The (11-20) face of hexagonal niobium ruthenium germanide (NbRuGe) (No. 187) (6.4 Å slab) was studied in HSE12, where its density of states within about 0.2 eV of the Fermi level equals 0.636 states/eV per atom. Within r²SCAN+D3(BJ)-ATM, a neutral Ba vacancy (4-fold site) in monoclinic Ba<sub>3</sub>CuIn intermetallic (No. 12) (vs. pure elements, 30 atoms/cell) (remark: doubtful: a reported test of magnetic order or of stability may not show what is said of it) is found to have a defect formation energy of 1.21 eV. The (010) face of orthorhombic Mg<sub>2</sub>NiGa<sub>3</sub> intermetallic (No. 63) (8.5 Å slab) was studied in DFT-LDA, where its work function equals 3.97 eV. Within HSE, the (001) face of tetragonal calcium lanthanum nitride (CaLa<sub>4</sub>N<sub>4</sub>) (No. 87) (7.9 Å slab) is found to have a computed band gap of 0.00 eV.